Calculated properties

## wurtzite AlN (P63mc), Ga on Al's site next to interstitial H, charge -1, atom: Al with 1 H at 1.75 Å and 4 N at 1.91 to 1.98 Å, 1.7 Å from the defect
DFT (r2SCAN) results
net Bader charge on Al in the ground state: 2.42 e
change in Al Bader charge relative to the perfect crystal: 0.01 e

## alpha-alumina (#167), Cl–F defect pair (Cl_O–F_O), charge 0
DFT (r2SCAN) results
average Bader charge of 2 Al atoms 2.9 Å from the defect center (higher-valued of 2 types at that distance): 2.48 e
average Bader charge of 2 O atoms 3.2 Å from the defect center: -1.67 e
average Bader charge of 2 O atoms 3.3 Å from the defect center: -1.65 e
Bader charge on a single Al atom at 3.4 Å from the defect centre: 2.52 e
average Bader charge of 2 O atoms 3.6 Å from the defect center: -1.69 e
Bader charge on a single Al atom at 3.8 Å from the defect centre: 2.49 e

## amorphous Al2O3 between Mo(110) electrodes with 6.2 more O per nm², Al atom (bonded to 3 O at 1.76 to 1.81 Å and 1 N at 1.87 Å; bonded to the added N; 3.1 Å into the amorphous Al2O3 from the electrode's outer plane) at interstitial N (1.3 Å outside the electrode's outer plane) in a stack
DFT (r2SCAN) results
remark: one small model of the interface; the stack has a lower, rebuilt form; includes a wider rearrangement of the stack
Al Bader charge (ground state): 2.56 e
core-hole-induced increase in on-site electron occupation for bands within about 1 eV of EF: 0.02

## amorphous Al2O3 between TaN(001) electrodes with 4.8 more O per nm², Al atom (bonded to 4 O at 1.75 to 1.79 Å; 5.0 Å into the amorphous Al2O3 from the electrode's outer plane) in a stack
DFT (r2SCAN) results
remark: one small model of the interface; the stack has a lower, rebuilt form
Al Bader charge (ground state): 2.58 e
core-hole-induced increase in on-site electron occupation for bands within about 1 eV of EF: 0.00

## one Al atom on free-standing graphene with a divacancy, where it lands
r2SCAN+rVV10 results
Bader charge of Al: 0.84 e
nearest-neighbour Al–C distance: 2.35 angstrom

## Al(111) (clean surface), surface Al atom (bonded to 6 Al, and to Cl and Zr of the adsorbate; 0.3 Å above the adsorbate-free surface's top heavy atom; one of 2 alike) beside intact adsorbed ZrCl4, coverage 0.91 per nm²
r2SCAN on r2SCAN+rVV10 geometries results
Al Bader charge (ground state): 0.58 e
net Bader charge of the core-ionized aluminum atom, core-hole charge included: -0.62 e

## orthorhombic Mo2C (dimolybdenum carbide) (#60), interstitial Al diffusion, axes a < c < b
DFT (r2SCAN) results
q_Bader(Al) at the transition state: 1.83 e
transition-state aluminum magnetic moment: 0.0 μB
saddle-point relaxation volume: 14.5 Å3
shortest Al–C separation in the transition-state geometry: 2.14 angstrom
shortest Al–Mo separation in the transition-state geometry: 2.30 angstrom

## VN (P-6m2), interstitial Al
DFT (r2SCAN) results
remark: a structure wasn't relaxed in its final electronic state
Bader charge on Al: 1.84 e
Al site moment, m(Al): 0.0 μB
Ω_rel: 15.6 Å3
shortest Al-N interatomic distance: 1.73 angstrom
shortest Al-V interatomic distance: 2.22 angstrom